Crystal, Symmetry, System, Method, Remark, Highest-frequency Γ mode without LO–TO splitting [1/cm]
Ag-Al compound Ag3Al5, "P2/m, monoclinic", -, DFT (PBEsol), without LO-TO splitting, 327
Sn4Si3C, "P3m1, trigonal", "+2.25% biaxial strain in (0001), no Poisson relaxation", MACE-MPA-0 (machine-learned potential), without LO-TO splitting, 432
strontium gallium antimonide (SrGaSb), "P3m1, trigonal", -, DFT (PBEsol), without LO-TO splitting, 174
TlZnInI2Br4, "C2, monoclinic", -, r2SCAN+D3(BJ)-ATM, without LO-TO splitting, 182
Ca-Ag-In compound CaAg5In, "I-4m2, tetragonal", -, DFT (PBEsol), without LO-TO splitting, 211
BaPdAs2, Cmcm, -, DFT (PBEsol), without LO-TO splitting, 199
CsCl-type nickel monoaluminide, -, -, CHGNet 0.3.0 (machine-learned potential), without LO-TO splitting, 145
barium lanthanum tantalum oxide (Ba2LaTaO6), "C2/m, monoclinic", at 2.5 GPa, PET-MAD-S 1.6 (machine-learned potential), without LO-TO splitting, 783
Au2AlBSe4, I-4, -, PET-OMAD-S (machine-learned potential), without LO-TO splitting, 531
Cd3Hg2SeTe4, "R3m, rhombohedral", (10-10) in-plane biaxial strain of -2.4%, Stillinger-Weber (force field), without LO-TO splitting, 240
Th4N4I3Br, I4mm, -, DFT (r2SCAN), without LO-TO splitting, 665
zirconium nitride (Zr2N), "R-3m, rhombohedral", -, PET-OMAD-S (machine-learned potential), without LO-TO splitting, 541
Ir4P4TeSe3, "R3, rhombohedral", using the Ir4As4TeSe3 cell parameters, hybrid DFT (HSE06), without LO-TO splitting, 402
paraelectric barium aluminate, -, "[1-100], [0001] shear strain component = +3.6%", DFT (r2SCAN), without LO-TO splitting, 956
Ba-Au-Ga compound BaAu2Ga2, "I4/mmm, tetragonal", -, DFT (LDA), without LO-TO splitting, 178
barium chromium nickel arsenide (BaCrNiAs2), "I-4m2, tetragonal", (100) in-plane biaxial strain of +1.2%, DFT (PBEsol), without LO-TO splitting, 300